Computed values

| crystal | space group | system | method | E_sol(F_C) [eV] | C-site substitutional solution enthalpy of F at solute saturation [eV] | ΔV per F-for-C substitution [Å^3] |
|---|---|---|---|---|---|---|
| α-titanium aluminum carbide 312 | - | dilute F impurity | r²SCAN | -3.77 | 1.13 | 0.2 |
| Nb₄AlC₂ | Cmcm, no. 63 | dilute F impurity | r²SCAN | -1.24 | 3.71 | 3.2 |
| Ti₃VC₄ | Cmmm, no. 65 | dilute F impurity | r²SCAN | -3.91 | 0.30 | 4.4 |
| Ta₂VC₂ | R3̄m, no. 166 | dilute F impurity | r²SCAN | -1.69 | 2.61 | 3.2 |